Simulation summary

- beta-trisilicon tetranitride (P6<sub>3</sub>/m, hexagonal), defect pair of hafnium substituting for silicon and phosphorus substituting for silicon, charge -3, C1 symmetry, atom: the defect's P, with 2 N as neighbours: r²SCAN (remark: further local modes may be missing) single-atom spring constant k<sub>max</sub> along the stiffest direction with all other atoms clamped 19.4 eV/Å², on-site force constant along the intermediate principal axis (all other atoms fixed) 14.8 eV/Å², on-site force constant along the softest direction (all other atoms fixed) 8.89 eV/Å²
- silicon(IV) oxide (SiO<sub>2</sub>) (P3<sub>1</sub>21, trigonal), α-quartz-type, under isotropic tensile stress: r²SCAN (remark: not checked against measurements; the structure may change to another form before the highest stress) theoretical strength σ<sub>th</sub> as a fraction of the triaxial elastic modulus 3B 0.279
- amorphous InGaZnO4 (cooled at 3 K/ps), In atom (bonded to 6 O at 2.09 to 2.40 Å), defect-free, quenched sample 4: HSE06 on r2SCAN geometries (remark: such values missed their lab check, which had only other elements; a learned potential made the glass) ¹¹⁵In NMR quadrupolar coupling parameter C_Q -251 MHz
- Ir(C2H4)Cp adsorbed on Ir(211): RPBE//rev-vdW-DF2 (remark: the same calculation in rev-vdW-DF2 missed its lab check) reaction energy of formation from solid iridium, gaseous CH<sub>4</sub> and gaseous H<sub>2</sub> 7.56 eV
- RuO<sub>4</sub> adsorbed on hydroxylated m-HfO<sub>2</sub>(-111), 2.3 terminal + 2.3 bridging OH nm⁻², undissociated, 0.76 molecules/nm²: r2SCAN+rVV10 net Bader charge of the adsorbate -0.32 e, ΔE<sub>vac</sub> on adsorption 0.21 eV
- gaseous SnH2Br2⁺, doublet, cation of: dibromodihydridotin: ωB97X-D3(BJ) Sn Hirshfeld charge 0.66 e, Hirshfeld charge per H atom 0.01 e, Hirshfeld charge per Br atom 0.16 e, Hirshfeld spin population on the Sn atom 0.01, Hirshfeld spin population per H atom 0.00, Hirshfeld spin population per Br atom 0.50
- decomposition of surface-bound Ni(cyclo-CCHCHCHCH)(NO) to adsorbed Ni(NO) and adsorbed cyclo-CCHCHCHCH on nickel (111): rev-vdW-DF2 (remark: this method missed its lab check; a ligand is bound by another atom than usual; close to its periodic image, so may depend on the cell's size) E<sub>a</sub> from the adsorbed reactant 1.22 eV
- gaseous phenol, C atom (bonded to H and 2 C; the 3rd highest in binding energy of 3 such), free molecule: r2SCAN ΔSCF on r2SCAN+rVV10 geometries C 1s binding energy (referenced to the vacuum level, calibrated to one measured line) 290.04 eV, ΔBE(C 1s) vs. gas-phase CH<sub>4</sub> (reference C bonded to 4 H) -0.80 eV, ΔBE_initial(C 1s) vs. C bonded to 4 H in CH<sub>4</sub>(g) 0.56 eV, final-state contribution to the C 1s core-level shift relative to C bonded to 4 H in gas-phase CH<sub>4</sub> -1.36 eV
- anatase titanium(IV) oxide (I4<sub>1</sub>/amd, tetragonal), gold substituting for titanium: r2SCAN with HSE06 band edges (remark: spin-orbit coupling matters here, and is left out; less sure for a partly filled d or f shell; a charge may not be stable; the host's gap is unsure) (0/1+) level relative to the valence band maximum 2.05 eV, donor ionization energy (0/1+) 1.58 eV, acceptor ionization energy (1-/0) 2.06 eV, (1-/0) level's depth below the conduction band minimum 1.57 eV
- O<sub>3</sub> on Pt(111): optB88-vdW//rev-vdW-DF2 (remark: the same calculation in rev-vdW-DF2 missed its lab check on binding energies) ΔG<sub>ads</sub> (harmonic approximation, 200 °C, 10 Pa) -0.70 eV, ΔG<sub>ads</sub> (harmonic approximation, 300 °C, 10 Pa) -0.45 eV, ΔG<sub>ads</sub> (harmonic approximation, 400 °C, 10 Pa) -0.21 eV
- F interstitial in amorphous In-Ga-Zn-O (In:Ga:Zn = 5:1:3), fluoride site at q = -1, bond lengths F–Zn 2.02 Å, F–In 2.33 and 2.38 Å, Fermi level at the CBM, relative to ½F<sub>2</sub>: HSE (remark: a learned potential made the glass; not checked against measurements; one site in one model) formation energy at charge -1 -2.84 eV
- gaseous SnMe3(OPh)⁺, doublet, cation of: trimethyl(phenoxo)tin: ωB97X-D3(BJ) Sn Hirshfeld charge 0.65 e, least positive Hirshfeld charge on one methyl ligand -0.04 e, most positive methyl ligand charge (Hirshfeld) -0.02 e, Hirshfeld charge on the phenoxo ligand 0.44 e, Hirshfeld spin population on the Sn atom 0.01, Hirshfeld spin population on each methyl ligand 0
- (10-14) facet of MgCl<sub>2</sub>, reaction Mg* + N2H4(g) → Mg(N2H4)* at a top Mg atom (originally bonded to 5 Cl), periodic surface cell, 1.56 nm² in area: rev-vdW-DF2//r2SCAN+rVV10 (remark: not checked against measurements) reaction energy of the ligand's uptake -1.08 eV
- zinc-blende ZnSe (F-43m), Fe on Zn's site: r²SCAN number of unpaired electrons in the +1 charge state 5, number of unpaired electrons in the 0 charge state 4, number of unpaired electrons in the -1 charge state 3, Fe local moment for q = +1 (PAW sphere) 3.73 μ_B, Fe local moment for q = 0 (PAW sphere) 3.44 μ_B, Fe local moment for q = -1 (PAW sphere) 2.75 μ_B
- H<sub>12</sub>Si<sub>108</sub> model of a-Si:H with 10% H, reaction Si-Si + H2O → Si-OH + H-Si of one molecule with one Si-Si bond, at the bond giving the lowest saddle point located: PBE0-D3(BJ) on r2SCAN+rVV10 geometries (remark: barely checked against measurements; a learned potential made the glass; probably about 0.2 eV too low, to judge by coupled cluster on molecules) barrier to reaction from the molecule's energetically most favourable state beside the bond 0.93 eV
- reaction C2* → 2 C* on Ru(0001) precovered with 11.8 F per nm², slab area 1.02 × 10⁻¹⁴ cm² per cell: rev-vdW-DF2 (remark: the barrier may be too high, as the path starts above the reactants' lowest state) length of the breaking C-C bond at the TS 1.99 Å, magnitude of the TS imaginary frequency with the slab atoms held fixed 412 cm-1, q<sub>Bader</sub>(ads) at the TS -0.74 e, ZPE correction to the forward barrier -0.07 eV
- In-doped wurtzite AlN with In on 16.7% of cation sites, filling adjacent (0001) planes one after another, relaxed lattice, Al<sub>40</sub>In<sub>8</sub>N<sub>48</sub> simulation cell, single ferroelectric domain: r2SCAN+rVV10 (remark: this method missed its lab check) piezoelectric modulus d<sub>33</sub> 4.8 pm/V, piezoelectric modulus d<sub>31</sub> -2.2 pm/V, piezoelectric modulus d<sub>15</sub> -4.0 pm/V, effective d33,f of a film clamped by its substrate, along c 3.50 pm/V
- an isolated pair of neutral Li and Rh atoms, lowest electronic state found, relative to the separate atoms: scalar-relativistic CCSD(T) (remark: not checked against measurements) E<sub>int</sub> at R = 0.35 Å 807.4 eV, E<sub>int</sub> at R = 0.4 Å 565.5 eV, E<sub>int</sub> at R = 0.45 Å 404.0 eV, E<sub>int</sub> at R = 0.5 Å 294.7 eV, E<sub>int</sub> at R = 0.6 Å 165.8 eV, E<sub>int</sub> at R = 0.7 Å 98.19 eV
- non-crystalline In-Zn oxide of metal composition In:Zn = 1:1, In atom (neighbours O at 2.11, 2.14, 2.18, 2.23 and 2.32 Å; nearest metal Zn at 3.03 Å; 4.65 Å from the defect) at an O vacancy (charge +1; the missing O was bonded to 2 In and 1 Zn; nearest metals In at 1.9 Å, In at 2.0 Å, Zn at 2.1 Å, Zn at 3.4 Å and Zn at 3.4 Å): HSE06 on r2SCAN geometries (remark: not checked against measurements; a learned potential made the glass; it may ionize in a larger cell; this method's Ga and In couplings were 30 to 70% too small in two measured radicals; the isotropic part lacks core polarization; this form is never the stable one in HSE06) isotropic hyperfine constant A<sub>iso</sub> of ¹¹⁵In 157 MHz, weakest principal hyperfine coupling to the indium-115 nucleus 154 MHz, intermediate-magnitude principal value of the ¹¹⁵In hyperfine tensor 154 MHz, ¹¹⁵In HFCC (largest-magnitude principal component) 164 MHz
- non-crystalline In-Ga oxide of metal composition In:Ga = 3:1, Ga atom (bonded to 5 O; 3.11 Å from the defect) at an O vacancy holding one H (charge +1; as H on metal; the missing O was bonded to 3 In and 1 Ga; nearest metals Ga at 1.7 Å, In at 2.2 Å, In at 2.5 Å, Ga at 3.3 Å and In at 3.4 Å): LAK on r2SCAN geometries (remark: such values missed their lab check; a learned potential made the glass; the sign means little, as η is near 1) gallium-71 quadrupolar coupling C_Q -13.0 MHz
- ZrO<sub>2</sub>:Ce (Pca2₁, Ce on 12.5% of cation sites), stress-free, Zr<sub>28</sub>Ce<sub>4</sub>O<sub>64</sub> SQS supercell, one configuration: r2SCAN+rVV10 unit-cell volume per cation site 34.87 Å^3, mean polar displacement of the anions from their fluorite sites 0.264 Å
- H interstitial near the amorphous HfO<sub>2</sub>/amorphous In<sub>2</sub>O<sub>3</sub> interface, depth of 6.8 Å in amorphous In<sub>2</sub>O<sub>3</sub> from interface 2, 1 O neighbor(s) in charge state +1, 2 In neighbor(s) in charge state -1: HSE (remark: one site in one model; shallow levels aren't counted) stable charge q between the valence and conduction band edges of a-In<sub>2</sub>O<sub>3</sub> 1 e
- MoSSe/MoSe<sub>2</sub> bilayer (AbA BaB stacking, top layer ordered S-Mo-Se from the interface outward), atomic planes listed from the bottom, A/B/C for anions, layers strained to share one in-plane unit cell: rev-vdW-DF2 (remark: not checked against measurements; sensitive to the choice of valence shells) van der Waals gap (distance between facing atomic planes) 3.091 Å
- gaseous AlH2(OH2), name: aquadihydridoaluminium: CCSD(T)//ωB97X-D3(BJ) (remark: not checked against measurements) ionization energy without geometry relaxation 6.71 eV, adiabatic ionization energy 5.58 eV, adiabatic EA (anion relaxes to weakly associated fragments) 0.96 eV, vertical photodetachment energy of the anion (loosely associated fragments) 1.91 eV
- cobalt monoaluminide (CoAl) (Pm-3m, cubic), free-standing wire, 0.46 nm across and running along [110],, modeled as a periodic Al<sub>3</sub>Co<sub>3</sub> cell of 6 atoms: RPBE on rescaled PBEsol geometries (remark: partly reconstructed from the ideal cut) N(E<sub>F</sub>) 0.422 states/(eV atom)
- gaseous Mo(CO)2(PMe3), name: dicarbonyl(trimethylphosphine)molybdenum: binary-encounter-Bethe (BEB) theory on Hartree-Fock orbitals with an ωB97M-V threshold (remark: not checked against measurements; Hartree-Fock's electronic state may differ from DFT's) total electron impact ionisation cross-section at 50 eV 23.7 Å², total electron impact ionisation cross-section at 70 eV 24.9 Å², total electron impact ionisation cross-section at 100 eV 24.2 Å², total electron impact ionisation cross-section at 200 eV 19.3 Å², total electron impact ionisation cross-section at 500 eV 11.4 Å², total electron impact ionisation cross-section at 1000 eV 6.90 Å²
- missing Si atom near the interface of SiO<sub>2</sub> on the polar faces of 4H-SiC, site bound to 4 C in 4H-SiC, 1.3 Å from interface 2, where its (000-1) carbon face meets SiO<sub>2</sub>: TASK (remark: one site in one model; the defect moves or rebonds away from this site; the same calculation in HSE06 missed its lab check) position of the +2/+1 charge transition level relative to the valence-band maximum of 4H-SiC 0.95 eV, position of the +1/-1 charge transition level relative to the valence-band maximum of 4H-SiC 2.32 eV
- gaseous GeCl2Br, name: bromodichlorogermyl radical: PBE0-D3(BJ)//ωB97X-D3(BJ) (remark: not checked against measurements) ionization energy without geometry relaxation 9.42 eV, adiabatic ionization energy 8.39 eV, electron affinity (vertical) 2.86 eV, adiabatic electron affinity EA_ad 3.74 eV, VDE of the anion 4.31 eV
- NbSi2 (P6222), N on Si's site: PBEsol + defect scattering theory (remark: not checked against measurements) isotropic average of the dilute-limit defect resistivity per at.% 37.0 μΩ cm per at.%
- monoclinic ZrO2 (P21/c), Sn on Zr's site, neutral, 1e20 defects/cm³, averaged over directions: PBEsol (partly with r2SCAN force constants) + T-matrix and Boltzmann transport (remark: the same calculation in r2SCAN missed its lab check; the host's anharmonic force constants fit less well than usual) lattice thermal conductivity (T = 300 K, boundary mean free path Λ<sub>b</sub> = 20 nm) 4.96 W/(m K), lattice thermal conductivity (T = 300 K, boundary mean free path Λ<sub>b</sub> = 100 nm) 7.19 W/(m K), lattice thermal conductivity (T = 300 K, boundary mean free path Λ<sub>b</sub> = 1000 nm) 9.35 W/(m K)
- RhI<sub>3</sub>_ad → RhI<sub>2</sub>_ad + I_ad on RhSi(011) (MnP-type, Si-terminated, axes b < a < c): optB88-vdW//rev-vdW-DF2 (remark: the same calculation in rev-vdW-DF2 missed its lab check) E<sub>a</sub> from the adsorbed reactant 0.11 eV, E<sub>TS</sub> relative to the gas-phase reactant -4.94 eV
- dimerized Si(100) (2×1) with a monolayer of H, one on each dimer atom, F atom (in F2Si; bonded to Si; one of 2 alike) of reacted SiF2 (inserted into a surface Si-Si bond), 0.85 nm⁻² coverage: PBEsol ΔSCF on r2SCAN+rVV10 geometries (remark: its lab check passed, but had no case like this; other products may be lower) F 1s core-level binding energy (CLBE, from the surface's pre-adsorption vacuum level, aligned to one measured peak) 690.69 eV